Computed values

Q: What does DFT-PBEsol give for a neutral K vacancy in K2TaNbO6 in P4/mmm (40-atom cell, from the pure elements) (remark: doubtful: it includes the strain energy of another functional's geometry)?
A: The defect formation energy is 4.45 eV.

Q: What does DFT-r2SCAN give for a neutral V(Sb) center (site 2 of 2) in Al4AsSb3 in #121 (32 atoms per supercell, pure elements as reference)?
A: The defect formation energy is 4.01 eV.

Q: What does DFT-PBEsol give for a neutral v(C) center (site 5 of 10) in VGaC2 in #8 (simulation box of 40 atoms) (remark: doubtful)?
A: The M_tot per cell is 0.271 μ_B and the maximum atom-resolved spin moment is 0.030 μ_B.

Task: estimate the PBE0@PBE result for the (11-20) face of NbTaLi2O6 in #148 (film 5.2 angstroms in thickness).
Answer: electron affinity χ 2.43 eV

Q: What does TPSS give for a 2D sheet of ZrHf2S2Se4 in #8 (layer number N = 1)?
A: The calculated lowest direct bandgap is 1.533 eV.

Q: What does DFT-PBEsol give for BaCa2NBi in #123?
A: The cell volume per atom is 26.8 Å3/atom.

Task: estimate the rev-vdW-DF2 result for HfWSe4 in #8.
Answer: E_f -0.77 eV/atom

Q: What does DFT (LDA) give for a 2D sheet of VBiP2Br2 in #6 (layer number N = 1) (remark: doubtful: it includes the strain energy of another functional's geometry)?
A: The E_f is -0.25 eV/atom.

Task: estimate the DFT-PBE result for a Pb(Ga) center in GaInCu2O4 in #164 (1 in every 4 substituted) (remark: doubtful).
Answer: M_tot per cell 0.124 μ_B and maximum atom-resolved spin moment 0.023 μ_B

Task: estimate the LAK result for Ta4NbHfSi12 in #23 (remark: doubtful: it includes the strain energy of another functional's geometry).
Answer: E_f -0.37 eV/atom

Q: What does DFT-PBEsol give for Ga3YSc6N10 in #38?
A: The cell volume per atom is 11.1 Å3/atom.

Q: What does HSE06+D3(BJ) give for B on the Zn site (site 3 of 3) in Hg3Zn3S5Se in No. 156 (1-in-9 replacement)?
A: The calculated ε(lowest unoccupied) − ε(highest occupied) is 0.000 eV.

Q: What does DFT-PBE give for the (110) surface of Co in Fm-3m (16.2 Å film)?
A: The magnetic moment is 1.68 Bohr magnetons per atom.

Q: What does PBEsol+D3 give for the (11-20) face of Al2InBP4 in #156 (film 7.5 angstroms in thickness)?
A: The electron affinity χ is 3.99 eV.

In experiments on PbLi3 (Fm-3m), a = 6.687 Å (β-Li3Bi type, X-ray diffraction).
Task: estimate the DFT-PBEsol result for PbLi3 in #225.
Answer: a-axis lattice constant 6.609 angstrom

Task: estimate the DFT-PBEsol result for I substituting for Te in Cd4S2TeSe in I-42m (1 in 4).
Answer: a-axis lattice constant 6.090 angstrom, unit-cell edge length c 12.17 angstrom, doped-site bond distance d_avg, averaged over the 4 nearest neighbours 2.982 angstrom and lattice volume change on a per-atom basis 1.445 %